DFT results

amorphous InGaZnO4 generated with a cooling rate of 270 K/ps, Ga atom (bonded to 4 O at 1.83 to 1.89 Å), sample 1, generated by quenching, no defect introduced by r2SCAN with semicore states (remark: such values missed their lab check; a learned potential made the glass; the sign means little, as η is near 1) -> quadrupole interaction constant C_Q of the ⁷¹Ga nucleus 14.0 MHz